Simulation summary

Hf$_5$ZrC$_2$P$_2$ [Amm2] by r²SCAN-L → density of states N(E) averaged over approximately E$_F$ ± 0.2 eV 0.352 states/eV per atom
Sr$_2$ZrTaO$_6$ [Fm$\bar{3}$m], -1.5% uniaxial strain parallel to [110] by PET-OMat-S (machine-learned potential) → energy difference ΔE with respect to the unstrained lattice 1.547 meV/atom, stress along the uniaxial loading direction (positive for tension) -2.334 GPa
Y$_2$OsPt$_3$Si$_4$ [P$\bar{4}$m2] by r2SCAN → average volume per atom 17 Å3/atom
BaCaHf$_2$O$_6$ [P4/mmm] by LC-ωPBE → calculated E$_g$ 10.8 eV